Calculated properties

Crystal & Symmetry & System & Functional & Remark & Result \\
\hline
α-cristobalite SiO₂(101) surface with 4.9 single silanol groups per nm² & - & band of the bend of CH bonded to two C (mixed with the rock of CH3 bonded to O; the 2nd highest in wavenumber of 7 such; 2 modes per cell) at the reacting site after the step O-H* + SiPh(OMe)3 → O-SiPh(OMe)2* + MeOH, A_cell = 1.6 nm² & r2SCAN+rVV10 & such values missed their lab check in r2SCAN+rVV10; the product may have lower forms & intensity-weighted mean harmonic frequency 1208 cm^-1 \\
bare Ru(0001) slab & - & reaction CH3O3S* + H2 → MeSO3H + H* at a full inhibitor layer of methanesulfonic acid (bound by MeSO3H → CH3SO3* + ½ H2; 5.7 per nm²), 1.57 nm² slab cell, gas phase at 10 Pa & transition-state theory on rev-vdW-DF2//r2SCAN+rVV10 & r2SCAN+rVV10 missed its lab check on layers' densities and losses; a higher saddle may lie on the way; the loss may only thin the layer; the reference surface relaxed to a lower form & log10 of the net turnover frequency in s⁻¹ at 150 °C, neglecting competing reactions -11.4; log10 of the net turnover frequency in s⁻¹ at 250 °C, neglecting competing reactions -7.5; log10 of the net turnover frequency in s⁻¹ at 350 °C, neglecting competing reactions -4.9; log10 of the net turnover frequency in s⁻¹ at 450 °C, neglecting competing reactions -3.2 \\
rock-salt SnAs & - & r2SCAN-relaxed structure & r2SCAN with spin–orbit coupling & - & mean Fermi velocity vF 15.1 ×10⁵ m/s \\
wurtzite ZnO & P63mc & Si on Zn's site next to a vacancy of Zn, charge +1, spin 1/2, about C1 symmetry, nucleus: Si with 4 O at 1.62 to 1.67 Å, part of the defect, 5.28 Å from the atom with the most spin & DD-PBE0 on HSE06 geometries & the isotropic part lacks core polarization & A_iso(²⁹Si) 0.11 MHz; ²⁹Si anisotropic HFCC A_aniso (A∥ = A_iso + 2A_aniso) -0.09 MHz \\
SiHI₃ adsorbed on the Si-terminated TiSi(210) surface (b < c < a) & - & - & detailed balance with unit sticking on optB88-vdW//rev-vdW-DF2 & the same calculation in rev-vdW-DF2 missed its lab check on binding energies; an adsorbate has partly split; some starts fell apart, so it may be short-lived & common logarithm of the desorption rate coefficient k_des in s⁻¹ at 200 °C -5.8; common logarithm of the desorption rate coefficient k_des in s⁻¹ at 300 °C -1.9; common logarithm of the desorption rate coefficient k_des in s⁻¹ at 400 °C 0.8 \\
CH₂N* on Si-terminated C54-TiSi₂(111) & - & - & optB88-vdW//rev-vdW-DF2 & the same calculation in rev-vdW-DF2 missed its lab check & energy of formation from CH₄(g), NH₃(g) and H₂(g) 1.12 eV \\
amorphous In-Ga-Zn oxide (In:Ga:Zn = 1:1:4) & - & O atom (bonded to 1 In, 1 Ga and 2 Zn; 3.47 Å from the defect) at an O vacancy holding one H (charge -1; as H on metal; the missing O was bonded to 4 Zn; nearest metals Zn at 1.5 Å, Zn at 1.7 Å, In at 2.1 Å, Zn at 2.7 Å and Zn at 3.3 Å) & r2SCAN & such values missed their lab check; a learned potential made the glass; it may ionize in a larger cell; metals trap two of the electrons, and in HSE06 such forms are almost never as stable as charge +1 & nuclear quadrupole coupling constant C_Q of ¹⁷O 2.48 MHz; ηQ 0.27 \\
bare Mo(110) & - & C atom (bonded to 3 H and C; one of 2 alike) of intact adsorbed Ru(EtCp)2, coverage 0.89 per nm² & r2SCAN on r2SCAN+rVV10 geometries & partly dissociated, with a bond stretched by over 18% & Bader charge on C in the ground state -0.09 e; net Bader charge of the core-ionized carbon atom, core-hole charge included -1.13 e; Bader electron gain ΔN of the adsorbate in response to core ionization (overestimates the transferred charge) 0.61 \\
polar o-phase of ZrO₂ (Pca2₁) & - & (101) layer strained biaxially by +2%, no domain walls, long axis as 1 and polarization direction as 3, fluorite taken as the nonpolar reference & LDA & not checked against measurements & e33 -1.68 C m⁻²; e31 -1.71 C m⁻²; e32 -1.61 C m⁻²; e15 -0.22 C m⁻²; e24 0.87 C m⁻² \\
amorphous mixed oxide of indium, gallium and zinc in the atomic proportions 1:3:2 & - & Ga atom (with a share of the trapped electrons; neighbours O at 1.84, 1.85 and 1.92 Å; nearest metal Ga at 2.51 Å; 1.55 Å from the defect) at an O vacancy (charge 0; the missing O was bonded to 1 In and 3 Ga; nearest metals Ga at 1.4 Å, Ga at 1.5 Å, Ga at 2.4 Å, In at 2.4 Å and Ga at 3.2 Å) & LAK ΔSCF on r2SCAN geometries & not checked against measurements; a learned potential made the glass & Ga 2p BE shift vs. mean Ga BE of the defect-free film -0.43 eV \\
Nb & Im-3m, cubic & substitutional Re (Re_Nb) & PBEsol + defect scattering theory & - & dilute-limit defect resistivity per at.% 0.978 μΩ cm per at.% \\
InGaZnO₄ in a low-density amorphous state at 4.75 g/cm³ & - & Ga atom (neighbours O at 1.85, 1.85 and 1.88 Å; H at 1.64 Å; nearest metal Ga at 3.03 Å; 1.64 Å from the defect) at an O vacancy holding two H (charge +2; as one H on metal and a hydroxyl; the missing O was bonded to 1 In, 1 Ga and 1 Zn; nearest metals Ga at 1.8 Å, In at 2.1 Å, Zn at 2.6 Å, Ga at 3.1 Å and Zn at 3.8 Å) & HSE06 ΔSCF on r2SCAN geometries & not checked against measurements; a learned potential made the glass; without the cell's charged background, about 0.2 eV higher per unit of positive charge & Ga 2p BE shift vs. mean Ga BE of the defect-free film 1.01 eV \\